GGA-PBEsol predicts that N at the O position (NO) in indium gallium zinc oxide (ZnInGaO4) (space group #160) (ordered model, neutral defect with 1 unpaired electron, O site with 3 Ga and 1 Zn nearest neighbors) has a distance from N to Ga (the 3 nearest Ga) of 1.92 Å, a stretching force constant between N and Ga (the 3 nearest Ga) of 9.7 eV/Å², a distance from N to Zn (the nearest Zn) of 2.39 Å and a stretching force constant between N and Zn (the nearest Zn) of -1.2 eV/Å². r2SCAN ΔSCF on r2SCAN+rVV10 geometries predicts that an F atom (bonded to B; one of 3 alike) of intact adsorbed BF3 on α-quartz SiO2(0001) with 9.7 geminal silanols per nm² (coverage 0.70 per nm²) (remark: not checked against measurements) has a core-level F 1s binding-energy shift (relative to F bonded to B in gaseous BF3) of -2.89 eV, an initial-state part of the F 1s shift (relative to F bonded to B in gaseous BF3) of -1.58 eV and a final-state (screening) part of the F 1s shift (relative to F bonded to B in gaseous BF3) of -1.31 eV.